First-principles data

At the DFT-PBEsol level, a (010)-oriented film of Ba$_{5}$In$_{2}$Zn (about 7 Å thick (on the ordered crystal's own axes)) shows a lattice constant a of 5.895 Å, a lattice constant b of 7.452 Å, a mean distance to the nearest neighbour of 3.488 Å and a height between the outermost atoms of 6.282 Å.

According to AM05, the rhombohedral Al$_{4}$Co$_{2}$Ni (11-20) surface [R3m] (5.4 Å film) has a density of states within about 0.2 eV of the Fermi level of 0.973 states/eV per atom, a spin polarisation near the Fermi level of -36.32 % and a largest spin moment on one atom of 1.225 μB.

According to DFT-PBEsol, a titanium dopant on an aluminum site (Ti$_{Al}$) (site 2 of 2) in monoclinic monocalcium aluminate (CaAl$_{2}$O$_{4}$) [P2$_{1}$/m] (1 in 16) has a net spin moment of the cell of 1 μB and a largest spin moment on one atom of 0.623 μB.

At the DFT-PBEsol level, a neutral Yb vacancy in YbBi2O4Cl [P4/mmm] (32-atom cell, from the pure elements) shows a formation energy of 11.68 eV.

According to DFT-r2SCAN, a neutral La vacancy (next to 7 Sn) in La4AlSn3 [Pmm2] (32-atom cell) has a density of states within about 0.4 eV of the Fermi level of 0.774 states/eV per atom.

At the DFT-PBEsol level, the monoclinic CsFS$_{2}$Th (100) surface [P2$_{1}$/m] (7.9 Å film) shows a surface energy of 0.46 J/m².

At the HSE12s level, the monoclinic Cu$_{6}$PdPt$_{5}$ (001) surface [P2/m] (19.5 Å film) shows a theoretical band gap of 0.00 eV.

At the MACE-MPA-0 (machine-learned potential) level, a chlorine dopant on an oxygen site (Cl$_{O}$) (next to 1 Bi and 2 Ga) in orthorhombic BiGaO$_{4}$ [Cmmm] (1 in 16) shows a substitution energy of 0.60 eV.

According to DFT (LDA), the orthorhombic SbSeZr (100) surface [Immm] (5.6 Å film) has a work function of 3.81 eV.

According to PET-OMAD-S (machine-learned potential), the (10-11) surface of Ir3Zn2 [R-3m] (9.4 Å film) has a surface energy of 2.35 J/m².

According to DFT-PBEsol, a neutral Cu-on-Y antisite (12-fold site) in Y5AgCu2 [I4/mcm] (32-atom cell) has a density of states within about 0.4 eV of the Fermi level of 1.143 states/eV per atom.

According to DFT-PBEsol, neutral antisite gold on the indium sublattice (Au$_{In}$) in monoclinic Au$_{6}$HfIn [C2/m] (32-atom cell, from the pure elements) has a formation energy of 0.59 eV.

According to WC, triclinic AuB$_{2}$CuS$_{4}$ [P1] has a hole mass (harmonic mean over directions) of 1.160 m_e.

At the DFT-HSE06 level, the monoclinic Ca$_{2}$MoO$_{5}$ (100) surface [C2] (8.6 Å film) shows a mean distance to the nearest neighbour of 1.934 Å, a distance between the film's outermost nuclei of 7.569 Å and a shortest distance between two atoms of 1.755 Å.

At the DFT-HSE06 level, rhombohedral Ga$_{2}$Ir$_{2}$Ta$_{2}$Zr [R-3m] (remark: doubtful: it includes the strain energy of another functional's geometry) shows a formation energy of -0.70 eV per atom.

According to DFT-HSE06, PdTl2Br2Cl4 [I4/mmm] has a theoretical smallest direct gap of 1.591 eV.